Computed values

Formula	Symmetry	Method	Energy offset between the first and second valence bands [eV]
BiGeF7	P2_1	r2SCAN meta-GGA	0.82
C4H10Cl4S2Te	P21	r2SCAN+rVV10	0.06